{"compound": "first intermediate in the aqueous cleavage of the Si-Si bond of SiH3-SiH3 (a cluster model of silicon) by F⁻", "system": "3 further explicit waters, etchant at 1 mol/L, associative path; at this point: adduct", "method": "B3LYP-D4/C-PCM", "Si-Si distance (bond to the leaving group) [Å]": 2.348, "Si-F distance (new bond) [Å]": 1.912, "angle between the new bond and the bond to the leaving group [degrees]": 91}
{"compound": "first intermediate in the aqueous cleavage of the Si-Si bond of SiH2(OH)-Si(GeH3)3 (a cluster model of SiGe) by OH⁻", "system": "3 further explicit waters, etchant at 1 mol/L, associative path; at this point: adduct", "method": "B3LYP-D4/C-PCM", "Si-Si distance (bond to the leaving group) [Å]": 2.388}
{"compound": "the second transition state in the aqueous cleavage of the Si-Si bond of Si(SiH3)F2-SiH3 (a cluster model of silicon) by water (helped by H3PO4)", "system": "3 further explicit waters, etchant at 1 mol/L, associative path; at this point: Si-Si breaks and 2 H transfers", "method": "B3LYP-D4/C-PCM", "Si-Si distance (bond to the leaving group) [Å]": 3.416, "magnitude of the imaginary frequency [cm-1]": 102}
{"compound": "third transition state in the aqueous cleavage of the Si-Si bond of SiH2(OH)-SiH(SiH3)2 (a cluster model of silicon) by F⁻", "system": "3 further explicit waters, etchant at 1 mol/L, associative path; at this point: H transfer", "method": "B3LYP-D4/C-PCM", "Si-Si distance (bond to the leaving group) [Å]": 4.158, "magnitude of the imaginary frequency [cm-1]": 898}